According to DFT-r2SCAN, tetragonal Zr2CuIn (#123) has a lightness in the CIE L*a*b* color space of 74, an a* coordinate in CIELAB color space of 1, a CIE b* of 4 and a CIELAB chroma C* of 4.
At the DFT-r2SCAN level, monoclinic Cs3Rb2IrO6 (#12) shows a magnetic moment of 0.2 μ_B/atom.